Computed values

We ran r2SCAN+rVV10 on H-passivated Si(111) (one H per top Si atom) in which 7.8 H/nm² have been swapped for F (1.15 nm² surface cell) (remark: this method missed its lab check on level shifts) and found that its change in vacuum level on surface modification, aligned to the potential in the slab interior is 1.90 eV.